CsGaBP2O9H (space group P21/c) was studied in r2SCAN meta-GGA, where its electron effective mass m* equals 0.55 mₑ. CsSmMo2O8 (space group P-3m1) was studied in r2SCAN meta-GGA, where its electron effective mass m* equals 1.50 mₑ. Within r2SCAN+rVV10, C28H20Br2HgN8O2 (space group P-1) is found to have an electron effective mass m* of 6.20 mₑ. Within r2SCAN+rVV10, LaIBrF (space group R3m) is found to have an electron effective mass m* of 7.40 mₑ. Within r2SCAN+rVV10, Cs2NaAsS4 (space group C2/m) is found to have an electron effective mass m* of 1.10 mₑ. Within r2SCAN+U, FeBi2NaO6 (space group R3) is found to have an electron effective mass m* of 0.59 mₑ. NpLiNa2Cl8 (space group P2/m) was studied in r2SCAN+rVV10, where its electron effective mass m* equals 20.00 mₑ. ErBe3P3 (space group R-3) was studied in r2SCAN meta-GGA, where its electron effective mass m* equals 0.44 mₑ. Re2PuSr3N8 (space group P-3m1) was studied in r2SCAN meta-GGA, where its electron effective mass m* equals 9.20 mₑ. Lu2TiO5 (space group C2/c) was studied in r2SCAN meta-GGA, where its electron effective mass m* equals 4.40 mₑ. silver antimony selenide (AgSbSe2) (space group C2/c) was studied in r2SCAN meta-GGA, where its electron effective mass m* equals 0.20 mₑ. Within r2SCAN meta-GGA, HgSrAs2O7 (space group P-1) is found to have an electron effective mass m* of 0.41 mₑ. CICl2F3 (space group Cmce) was studied in r2SCAN+rVV10, where its electron effective mass m* equals 4.50 mₑ. Within r2SCAN+rVV10, CdTbFrSe3 (space group Cmcm) is found to have an electron effective mass m* of 0.27 mₑ. ZnGd6Si2S14 (space group P3) was studied in r2SCAN meta-GGA, where its electron effective mass m* equals 1.40 mₑ. Within r2SCAN+rVV10, Ba3As2S8 (space group P-3m1) is found to have an electron effective mass m* of 0.41 mₑ.